First-principles data

We ran r²SCAN with HSE06 band edges on Sn on In's site in Ag2ZnIn2S5 (Cm) (site 2a at 0.6 0 0.61, in the growth that favours it most) (remark: further charges may be stable) and found that its defect formation energy of the +1 charge state for EF at the valence band edge is -0.42 eV and its defect formation energy of the -1 charge state for EF at the valence band edge is 2.37 eV.